First-principles data

* rhombohedral At2ClLa (R3m), biaxially strained by +1% in the (0001) plane: TASK directional harmonic mean hole mass ⟨1/m_h*⟩⁻¹ 0.648 m₀